DFT results

MACE-MPA-0 (machine-learned potential) run on AcLuTe3 [Cmcm] finished: E_f = -1.52 eV per atom
r²SCAN+D3(BJ)-ATM run on LaYSc2Ge2O10 [C2] (remark: doubtful: it includes the strain energy of another functional's geometry) finished: E_f = -3.15 eV per atom
GAM run on Hf2Cl4IBr3 [P1] (remark: doubtful: it includes the strain energy of another functional's geometry) finished: E_f = -1.45 eV per atom
SCAN+rVV10 run on AuH4WNS4 [I-4] finished: E_f = -0.44 eV per atom
PET-OMat-S (machine-learned potential) run on LiScC [F-43m] finished: E_f = -0.31 eV per atom
BEEF-vdW run on Si3GeTe4I4 [P1] finished: E_f = -0.26 eV per atom
r2SCAN meta-GGA run on ZrSn [P4/mmm] finished: E_f = -0.45 eV per atom
GGA-PBEsol run on Ti4CoNi7 [P2/m] finished: E_f = -0.38 eV per atom
r²SCAN+D3(BJ) run on RaAl2Br6 [R3] finished: E_f = -1.70 eV per atom
r2SCAN meta-GGA run on CuAgCdSnSSe3 [P1] finished: E_f = -0.45 eV per atom
WC run on GeSnO4 [P2_1/c] (remark: doubtful: it includes the strain energy of another functional's geometry) finished: E_f = -1.58 eV per atom
r2SCAN meta-GGA run on Mg4Hg2Te3S3 [P1] finished: E_f = -0.93 eV per atom
PET-OMAD-S+D3(BJ) (machine-learned potential) run on Te4As3PSe2 [Cm] finished: E_f = -0.04 eV per atom
HSE06 hybrid DFT run on HgCdZn6Se8 [P-42m] finished: E_f = -0.78 eV per atom
GGA-PBEsol run on Cu2S3 [Fdd2] finished: E_f = -0.09 eV per atom
SCAN run on Sc2GeTe [R-3m] finished: E_f = -1.14 eV per atom
DFT-LDA run on Mg2Ge4Te2SSe3 [Cm] (remark: doubtful: it includes the strain energy of another functional's geometry) finished: E_f = -0.48 eV per atom
r2SCAN meta-GGA run on Cd2SeTe [I-42d] finished: E_f = -0.66 eV per atom
PET-OMAD-S (machine-learned potential) run on Sc2RuP [Amm2] (remark: doubtful: it relaxed to a cell whose proportions differ from the given one's by over 8%) finished: E_f = -0.96 eV per atom
GGA-PBEsol run on Ta4Ru3Al [P4/mmm] finished: E_f = -0.23 eV per atom
LAK run on Pb4SbBiO [I4mm] (remark: doubtful: it includes the strain energy of another functional's geometry) finished: E_f = -0.32 eV per atom
PET-OMAD-S (machine-learned potential) run on MgCdHg2S4 [I-42m] finished: E_f = -0.60 eV per atom
GGA-PBEsol run on Hg2Zn3Se5 [R3m] finished: E_f = -0.46 eV per atom
r2SCAN meta-GGA run on Ba2Ge [Fm-3m] finished: E_f = -0.60 eV per atom